With PBE, we obtain for TlFeF4 (Ama2) a ΔEf of -2.1 eV per atom.
Calculations on BaBe(BF4)F3 (R3m) with r2SCAN yield a ΔEf of -3.5 eV per atom.
With r2SCAN, we obtain for hexagonal B4Co6HfLu (P6/mmm) a ΔEf of -0.5 eV per atom.
With r2SCAN+D4, we obtain for carbon dioxide-I a ΔEf of -1.4 eV per atom.
Calculations on tetragonal Al11Li7Ni10Ti10 (P-4m2) with r2SCAN yield a ΔEf of -0.5 eV per atom.
With r2SCAN, we obtain for CaRhIn2 (Cmcm) a ΔEf of -0.6 eV per atom.
Calculations on Cs3K2Os2O11 (P1) with r2SCAN yield a ΔEf of -1.5 eV per atom.
Calculations on BaCdSi (P-6m2) with r2SCAN yield a ΔEf of -0.4 eV per atom.
With r2SCAN, we obtain for cubic Nb3Sb7 (Im-3m) a ΔEf of -0.1 eV per atom.
With r2SCAN+U, we obtain for orthorhombic perovskite CaO3V a ΔEf of -2.9 eV per atom.
With r2SCAN+U, we obtain for monoclinic Cl4MnSr (P2/c) a ΔEf of -2.2 eV per atom.
With r2SCAN, we obtain for rhombohedral Bi2Li4Sr (R-3m) a ΔEf of -0.8 eV per atom.
Calculations on tetragonal CsF4In (P4/mmm) with PBE yield a ΔEf of -2.6 eV per atom.
With r2SCAN, we obtain for monoclinic MnO4Os (P21/c) a ΔEf of -1.5 eV per atom.
With r2SCAN+U, we obtain for CrThI4Br2 (Immm) a ΔEf of -1.2 eV per atom.
Calculations on tetragonal ClCs2F5In2 (I4mm) with r2SCAN+rVV10 yield a ΔEf of -2.6 eV per atom.
Calculations on RuInGa (Fdd2) with r2SCAN yield a ΔEf of -0.2 eV per atom.
With r2SCAN, we obtain for tetragonal B2Nb2Os (P4/mnc) a ΔEf of -0.7 eV per atom.
With PBE, we obtain for monoclinic Cs2Sn4Zn (C2) a ΔEf of -0.2 eV per atom.
Calculations on hexagonal BaCoN (P63/mmc) with r2SCAN+rVV10 yield a ΔEf of -0.5 eV per atom.
Calculations on LiCu3ZrS4 (P-43m) with HSE06 yield a ΔEf of -1.0 eV per atom.
With PBE, we obtain for LaAuTe (P-62m) a ΔEf of -1.0 eV per atom.
With r2SCAN, we obtain for rhombohedral RhS3Sc (R-3) a ΔEf of -1.4 eV per atom.
Calculations on triclinic lead(II) disulfate (PbS2O7) (P-1) with r2SCAN+rVV10 yield a ΔEf of -1.5 eV per atom.